Calculated properties

r2SCAN meta-GGA gives a thin (11-20)-oriented layer of TiAuAl (approx. thickness 9 Å, Ga instead of the outermost Al) a WF of 4.7 eV.
HSE06+D3(BJ) predicts that Ir substituting for Sn in 1T-SnSe2 (P-3m1) (1 in 9) (remark: doubtful: it includes the strain energy of another functional's geometry) has a substitution energy E_sub of 0.2 eV.
vdW-DF-C09 gives Ni3In(100) surface (I4/mmm) (7.5 Å thick) an average DOS within approximately ±0.2 eV of the Fermi level of 1.422 states/eV per atom.
HSE06 hybrid DFT gives BaPdO3(010) surface (C2/m) (8.4 Å thick) a mean nearest-neighbor separation of 2.112 Å, a slab thickness d between the centres of the outermost atoms of 8.080 Å and a minimum nearest-neighbour distance of 1.955 Å.
GGA-PBEsol predicts that Ta2Mo2CN(10-10) surface (P-3m1) (13.4 Å thick) has a surface energy σ of 3.3 J/m^2.
r2SCAN+SOC gives a neutral vacancy on the gallium sublattice (V_Ga) (site 1 of 6) in Ga3AlN2Sb2 (P1) (32-atom host supercell) an average DOS within approximately ±0.4 eV of the Fermi level of 0.182 states/eV per atom.
mBEEF predicts that a neutral Pd-on-Ti antisite in Ti2MoPd (Fm-3m) (32-atom cell, from the pure elements) (remark: doubtful: it includes the strain energy of another functional's geometry) has a defect formation enthalpy ΔHf of 1.3 eV.
GGA-PBEsol gives a molybdenum atom occupying a tungsten lattice site (Mo_W) (site 4 of 5) in V2W5C2N5 (P3m1) (with 20% molybdenum) an average DOS within approximately ±0.4 eV of the Fermi level of 0.329 states/eV per atom.
HSE12s predicts that Al3BN2P2(11-20) surface (P3m1) (6.6 Å thick) (remark: doubtful: this k-mesh is coarse for a metal) has a CBM depth below vacuum of 3.2 eV.
PET-OMAD-S (machine-learned potential) gives K4Pt2Te3Se (Cm) a polycrystalline shear wave velocity of 1.389 km/s and a Debye temperature derived from elastic moduli of 147.9 K.
HSEsol gives InBN2(110) surface (I-42d) (9.5 Å thick) a CBM depth below vacuum of 3.7 eV.
GGA-PBEsol gives a bismuth atom occupying an antimony lattice site (Bi_Sb) in Sc4CSb2 (I4/mmm) (1/10 substitution) an average DOS within approximately ±0.4 eV of the Fermi level of 0.736 states/eV per atom.
r2SCAN meta-GGA predicts that HfSbTe(100) surface (Immm) (3.8 Å thick) has a CBM depth below vacuum of 4.0 eV.
r2SCAN meta-GGA predicts that a two-dimensional crystal of ZrI2 has an ionization energy of 4.2 eV.
GGA-PBEsol gives the (10-10) surface of CuIn (P6/mmm) (10.7 Å film) a surface energy σ of 1.0 J/m^2.
HSE06 hybrid DFT gives a sulfur atom occupying a tellurium lattice site (S_Te) (site 2 of 3) in Cd2ZnTe3 (Cc) (1/18 substitution) a calculated largest gap near EF of 1.651 eV and a calculated HOMO-LUMO gap of 1.651 eV.